Computed values

Crystal & Space group & Theory & Result \\
\hline
Al1 Cl6 Ni1 & No. 12 & rev-vdW-DF2 & electronic density of states near the Fermi level (within about 0.4 eV) 0.356 states/eV per atom; spin polarization near the Fermi level 81.92 %; maximum site-projected spin moment 0.675 μB \\
MoNi9As2 & P4/mmm & r2SCAN & electronic density of states near the Fermi level (within about 0.4 eV) 0.989 states/eV per atom \\